Computed values

| Compound | Case | Method | Remark | Core-level Hf 4f7/2 binding-energy shift (relative to the substrate's own line) [eV] |
|---|---|---|---|---|
| non-crystalline HfO$_2$ carrying 6.7 fluorine atoms per nm² of surface | surface Hf atom (bonded to 3 O and 3 F, and to O of the adsorbate; 2.7 Å below the adsorbate-free surface's top heavy atom) beside intact adsorbed iPrOH, coverage 0.84 × 10¹⁴ cm⁻² | PBEsol ΔSCF on r2SCAN+rVV10 geometries | its lab check passed, but had no case like this; one small patch, and a learned potential made the glass; the surface is metastable, as it has a lower form; a bond of the surface opens; less sure for a transition metal in a compound | 0.59 |